Computed values

formula  symmetry  functional  atomic volume [Å3/atom]
CsHgSiTe$_{3}$  C2/m  r2SCAN+rVV10  37.0
K$_{2}$Tl$_{2}$SiTe$_{4}$  Cc  r2SCAN+rVV10  35.5
CsBeP (cesium beryllium phosphide)  C2/m  DFT-r2SCAN  27.3
Cd3Sb2S4Br4  C2/m  r2SCAN+D4  26.8